Simulation summary

When an O atom (neighbours Ga at 1.84 Å (which has 4 O), Ga at 1.90 Å (4 O), Zn at 2.12 Å (4 O)) in non-crystalline In–Ga–Zn oxide with [In]:[Ga]:[Zn] = 1:3:6 (defect-free, melt-quenched sample 2, broadened by 1 eV, energy scale aligned to the experimental peak of ZnO) is calculated with LAK with a full core hole on r²SCAN geometries (remark: such values missed their lab check; a learned potential made the glass), the oxygen K-edge XAS onset (0.25 Mb cross-section threshold) is 532.48 eV, the O K-edge absorption centroid position in the 528–548 eV window is 538.34 eV and the energy position E_max of the only O K-edge XAS maximum is 534.5 eV.

We ran PBEsol on a Pd-vacancy complex (V_{Ru}–Pd_{Ru}) in hcp elemental ruthenium [P63/mmc, No. 194] (at the lowest point of the migration energy curve) (remark: a rival form or path lies close; this method missed its lab check) and found that its relaxation volume is -3.0 Å³.

We ran PBEsol ΔSCF on r²SCAN+rVV10 geometries on a Cl atom (bonded to 3 Mo of the surface; one of 2 alike) of the adsorbed product of the step WCl4* → WCl3* + Cl* (earlier: WCl5 dissociates at its bond to Cl) on Mo(110) (clean surface) (θ = 0.89 nm⁻²) (remark: not checked against measurements; the product may have lower forms) and found that its Cl 2p3/2 binding energy shift relative to Cl bonded to H in gas-phase HCl (work function of the adsorbate-free surface added) is -3.29 eV.

We ran r²SCAN ΔSCF on a defect pair of a N dopant on an O site and a F dopant on an O site (N_{O}–F_{O}) in wurtzite zinc monoxide [P63mc, No. 186] (charge 0, atom: N with 4 Zn at 1.88 to 1.94 Å, part of the defect) (remark: such values missed their lab check) and found that its N 1s XPS chemical shift vs. N on the O site (q = -1) is 0.59 eV, its N 1s BE shift due to initial-state effects, relative to the N-on-O defect at q = -1 is 0.57 eV and its final-state screening term in ΔEB(N 1s) relative to N_O(q = -1) is 0.02 eV.